Y2In3 [Fdd2] was studied in r2SCAN meta-GGA, where its volume equals 26.2 Å³/atom.